Simulation summary

DD-PBE0 on HSE06 geometries gives substitutional strontium on the gallium site (SrGa) in α-gallium mononitride (charge 0, spin 1/2, about Cs symmetry, nucleus: Ga with 4 N at 1.92 to 1.96 Å, 1.96 Å from the atom with the most spin, mean of 2 alike) (remark: the isotropic part lacks core polarization) an isotropic ⁶⁹Ga hyperfine coupling a of -80.1 MHz and an axial ⁶⁹Ga hyperfine coupling b (A∥ = a + 2b) of -1.22 MHz.